Simulation summary

Crystal & Symmetry & System & Theory & Theoretical band-gap energy [eV] \\
\hline
hafnium germanide Hf6Ge & No. 139 & - & r²SCAN & 0.0 \\
scandium gallium antimonide ScGaSb2 & No. 10 & - & r2SCAN+rVV10 & 0.0 \\
Li3MnAl2NbO7 & No. 156 & - & r2SCAN+U & 1.5 \\
W3Te4 & R-3 & no spin & r2SCAN+rVV10 & 0.0 \\
HfOS & No. 198 & - & HSE06 & 4.0 \\
yttrium molybdenum oxide Y2MoO5 & No. 2 & - & r²SCAN & 1.3 \\
barium calcium palladium oxide BaCaPd2O5 & No. 125 & - & r²SCAN & 0.0 \\
KAsTeO6 & No. 149 & - & HSE06 & 5.0 \\